Calculated properties

HSE06+D3(BJ) run on TaMo3S8 (tantalum molybdenum sulfide) (No. 44) finished: DOS within ~0.4 eV of E_F = 0.181 states/eV per atom
DFT-PBEsol run on Ti5VAlC3 (titanium vanadium aluminum carbide) (No. 160), under uniaxial strain of -1% in the [0001] direction finished: DOS within ~0.2 eV of E_F = 0.613 states/eV per atom, maximum spin magnetic moment on a single atom = 0.000 Bohr magnetons
DFT (LDA) run on TlAs2 (P6/mmm) finished: elastic constant C44 = 23.28 GPa
MEAM (force field) run on L12 PtNi3 (Pm-3m), +1.5% uniaxial strain along [110] finished: volume per atom = 12.0 Å^3/atom
hybrid DFT (HSE06) run on CrTe2F (No. 166) (remark: doubtful: it includes the strain energy of another functional's geometry) finished: formation energy = -0.63 eV per atom
DFT-PBEsol run on NbSi5C6 (No. 115) finished: lowest zone-centre optic mode frequency (negative when imaginary) = 114.4 cm^-1
DFT (r2SCAN) run on Eu2H3Cl (No. 164), +1.6% (0001) biaxial strain finished: net spin moment = 2.33 μ_B/atom
rev-vdW-DF2 run on W2SSe2Te (No. 156), -0.8% (0001) biaxial strain finished: strain energy = 2.199 meV/atom, average of the two in-plane principal stresses (tension taken as positive) = -1.831 GPa
hybrid DFT (HSE06) run on TaNbVWTe8 (No. 8), +3% (100) biaxial strain (remark: doubtful) finished: net spin moment = 0.23 μ_B/atom
DFT (r2SCAN) run on Cr2GaC MAX phase, -1% (0001) biaxial strain finished: relative change in the (0001) interplanar spacing = 0.769 %
DFT (r2SCAN) run on BSe (No. 42) finished: computed energy gap = 2.13 eV
DFT (r2SCAN) run on LuNiSi2 (lutetium nickel silicide) (No. 63) finished: theoretical density = 7.997 g cm⁻³, mean NN distance = 2.489 Å, a-axis lattice constant = 3.922 Å, cell parameter along the b axis = 9.828 Å, unit-cell parameter c = 6.246 Å, average distance from the Si site to its 12 nearest neighbors = 2.794 Å